First-principles data

hexagonal Hf2In3C in P63/mmc
functional: r2SCAN meta-GGA
formation energy: -0.5 eV/atom

trigonal CaPd3P2 in P-3m1
functional: r2SCAN meta-GGA
net magnetic moment: 0.0 μB/atom